DFT results

| Crystal | Space group | Method | Electron effective mass [m_e] |
|---|---|---|---|
| Cu2MoSe4 (copper molybdenum selenide) | I-42m | r2SCAN+rVV10 | 1.65 |
| PbInIBr2 | P-1 | r2SCAN | 0.87 |